Computed values

compound	space group	case	method	remark	trap level E_t − E_v (0/−) [eV]	trap depth E_c − E_t (0/−) [eV]
Li3SbO4	P2/c	Li vacancy, site 2f at 0.5 0.89 0.25	r2SCAN with HSE06 band edges	further charges may be stable	1.67	3.48